Computed values

* otherwise Br-covered Si(001) with a (2×1) reconstruction, reaction SiH4(g) → SiH3* + H* (dissociative adsorption) at the two atoms of one dimer (bare Si and bare Si), 2.36 nm² cell: transition-state theory on r²SCAN+rVV10 (remark: this method missed its lab check on barriers) log10 of the rate constant of crossing the barrier in s⁻¹ (from the adsorbed state, 800 °C) 11.4, log10 of the rate constant of crossing the barrier in s⁻¹ (from the adsorbed state, 1000 °C) 11.5
* OH-covered amorphous SiO₂ (4.1 nm⁻²), etch step (*O)SiF3 + HF(g) + NH3(g) → *OH + NH3(g) + SiF4(g) (HF breaking the last Si-O back bond, with NH3 as the proton's relay; once the site has reacted with 2 HF), at a site where one Si atom starts bonded to F at 1.56, F at 1.57, F at 1.57, O at 1.60 Å, 1.45 nm² cell: transition-state theory on ωB97M-V//r²SCAN+rVV10 (remark: r2SCAN+rVV10 missed its lab check on barriers; one patch of a glass that a learned potential made; one site of one small amorphous model; the products lie above the transition state; the surface is metastable, as it has a lower form) log10 of the rate constant of crossing the barrier in s⁻¹ (from an intermediate, 25 °C) 4.0, log10 of the rate constant of crossing the barrier in s⁻¹ (from an intermediate, 250 °C) 8.1, log10 of the rate constant of crossing the barrier in s⁻¹ (from an intermediate, 600 °C) 10.3